DFT results

With r2SCAN, we obtain for ordered In₀.₅Ga₀.₅P (#156) a computed band gap of 1.09 eV. Experiment gives In0.5Ga0.5P (alloy, F-43m) a band gap of 1.85 eV (direct).

Calculations on a neutral Ti vacancy (site 2 of 2) in CdMnTi2O6 (Pc) (40-atom cell, from the pure elements) with PBEsol (remark: not the ground state; doubtful) yield a formation energy of 6.46 eV.

With PBE, we obtain for the Va_K (q = 0) defect in tetragonal scheelite KO₄I (24-atom host supercell) a mean outward shift of the defect site's first shell of neighbours of 0.054 Å and a largest shift of a host atom of 0.155 Å.

Calculations on a sheet of CrCl3 with PBEsol yield a formation energy of -1.16 eV/atom.

With r2SCAN, we obtain for the TiTaSi₂(010) surface (#187) (8.7 Å thick film) a density of states within about 0.2 eV of the Fermi level of 0.628 states/eV per atom.

With LDA, we obtain for PdSe2 (Pa-3) a density of states within about 0.4 eV of the Fermi level of 0.550 states/eV per atom.

Calculations on a sheet of WMo2S3Se3 (Cm) (1 layer) with HSE06@PBE yield a computed smallest direct gap of 2.240 eV.

Calculations on the (010) surface of PtInSn (Pmmn) (9.1 Å film) with MACE-MPA-0 (machine-learned potential) yield a surface energy of 0.70 J/m2.

Calculations on hexagonal gallium nitride with HSE06@PBE yield a computed widest gap near the Fermi level of 2.926 eV and a computed gap between filled and empty levels of 2.926 eV. As measured, GaN (P63mc) has a band gap of 3.39 eV (2H, direct).

With r2SCAN, we obtain for a thin (110)-oriented layer of triiron aluminide (around 8 Å in thickness) a net magnetic moment of 1.95 μB/atom.

Calculations on TiCoSi (Pnma) with MACE-MPA-0 (machine-learned potential) yield a formation energy of -0.85 eV/atom.

With HSE06@PBE, we obtain for CsRbTeBr₆ (#216) a computed band gap of 2.75 eV.

Calculations on Mg₂TiGeO₆ (#146) with PW91 yield a computed widest gap near the Fermi level of 3.304 eV and a computed gap between filled and empty levels of 3.304 eV.

With PBE, we obtain for the Va_Zr (q = 0) defect in ZrTaAlC (#164) (32-atom host supercell) a mean outward shift of the defect site's first shell of neighbours of 0.096 Å and a largest shift of a host atom of 0.098 Å.

With HSE06, we obtain for silica (#141) a computed widest gap near the Fermi level of 7.655 eV and a computed gap between filled and empty levels of 7.655 eV. Experimentally, SiO2 (α-quartz, P3121) has a band gap of 8.9 eV.

With PBE+D3(BJ), we obtain for a sheet of HfZr2SnSe8 (C2/m) (1 layer) a cleavage energy of 0.40 J/m2.

With PBEsol, we obtain for an isolated sheet of FeNi₂Br₆ (#12) (layer number N = 1) a work function of 5.25 eV.

With PBE, we obtain for the Nb_W defect in HfWO₄ (#2) (dopant: Nb, 16.7%) a density of states within about 0.4 eV of the Fermi level of 0.474 states/eV per atom.

With LDA, we obtain for the (11-20) surface of AgInS2 (P3m1) (6.1 Å film) (remark: doubtful: it includes the strain energy of another functional's geometry) a surface energy of 0.40 J/m2.

Calculations on the C_N defect (site 1 of 2) in beta-silicon nitride (site fraction 1/16) with PBEsol (remark: doubtful: it includes the strain energy of another functional's geometry) yield a substitution energy of 3.81 eV.

With r2SCAN, we obtain for a sheet of AlB3P4 (C2/m) (2 layers) an electron affinity of 4.91 eV.

With WC, we obtain for an isolated sheet of GeSb₂SeTe₃ (#160) (layer number N = 1) a hole mass (harmonic mean over directions) of 0.876 m_e.

Calculations on the (001) surface of AuIn4 (Ccce) (9.6 Å film) with PBEsol yield a density of states within about 0.2 eV of the Fermi level of 0.367 states/eV per atom.

Calculations on the (100) surface of FeB2 (Pnma) (9.6 Å film) with r2SCAN yield a work function of 5.22 eV.